{"compound": "amorphous In-Ga-Zn oxide (In:Ga:Zn = 5:1:6)", "system": "O atom (neighbours Ga at 1.89 Å (which has 4 O), Zn at 1.90 Å (4 O), In at 2.17 Å (4 O), In at 2.36 Å (6 O); 2.44 Å from the defect) at interstitial H (charge -1; as H on metal; nearest metals Zn at 1.9 Å, In at 2.0 Å, In at 2.2 Å, Zn at 3.2 Å and Ga at 3.3 Å)", "method": "HSE06 ΔSCF on r2SCAN geometries", "remark": "not checked against measurements; a learned potential made the glass; usually not the lowest form at this charge; without the cell's charged background, about 0.2 eV higher per unit of positive charge", "O 1s core-level binding energy shift relative to the O average in the defect-free film [eV]": 0.68}
{"compound": "Al2O3 on Al0.25Ga0.75N(0001)", "system": "O atom (bonded to 3 Al at 1.75 to 1.83 Å; 2.4 Å from the defect's centre; 1.3 Å into the amorphous Al2O3 from the interface at the N face (000-1) of Al0.25Ga0.75N) at an O vacancy (charge 0; 2.9 Å into the amorphous Al2O3 from the interface at the N face (000-1) of Al0.25Ga0.75N) in a stack", "method": "PBEsol ΔSCF on HSE06 geometries", "remark": "atoms' shifts narrowly missed their lab check; one small model of the interface; the glass has partly ordered", "O 1s binding energy shift relative to the average inside the defect-free amorphous Al2O3 [eV]": 0.56, "O 1s ΔBE (initial-state part, ref. mean BE inside a-Al2O3 without the defect) [eV]": 0.68, "core-hole relaxation contribution to the O 1s chemical shift vs. the defect-free a-Al2O3 interior average [eV]": -0.12}
{"compound": "low-density a-InGaZnO4 model with ρ = 5.24 g·cm⁻³", "system": "O atom (neighbours Ga at 1.80 Å (which has 4 O), Zn at 1.91 Å (2 O), In at 2.12 Å (5 O); 3.22 Å from the defect) at an O vacancy (charge 0; the missing O was bonded to 2 In, 1 Ga and 1 Zn; nearest metals Ga at 1.6 Å, Zn at 1.7 Å, In at 2.5 Å, In at 3.2 Å and Ga at 3.8 Å)", "method": "r2SCAN ΔSCF", "remark": "not checked against measurements; a learned potential made the glass", "O 1s core-level binding energy shift relative to the O average in the defect-free film [eV]": -0.76}
{"compound": "orthorhombic HfO2(100) on amorphous SiO2", "system": "O atom (bonded to 2 Si at 1.60 to 1.61 Å with an angle of 151°; 5.5 Å from the defect's centre; 3.6 Å into the amorphous SiO2 from the interface) at interstitial O (charge 0; 6.2 Å into the amorphous SiO2 from the interface) in a stack", "method": "PBEsol ΔSCF on HSE06 geometries", "remark": "atoms' shifts narrowly missed their lab check; one small model of the interface", "ΔBE (O 1s, same atom, with defect minus without) [eV]": 0.01, "O 1s chemical shift due to initial-state effects, relative to the same atom in the defect-free system [eV]": 0.02, "final-state (screening) contribution to the O 1s binding energy shift relative to the same atom in the defect-free structure [eV]": -0.01}